First-principles data

SevenNet-l3i5 (machine-learned potential) predicts that Ba2CoHgO4 (#123) (remark: doubtful: it relaxed to a cell whose proportions differ from the given one's by over 8%) has a lowest zone-center optical phonon frequency (negative if imaginary) of 53.75 cm^-1.